Simulation summary

## BiSn₃Ta₁₂ (Pmmm)
r2SCAN meta-GGA results
R at λ = 450 nm: 51 %
R at λ = 550 nm: 55 %
R at λ = 633 nm: 56 %
R at λ = 650 nm: 56 %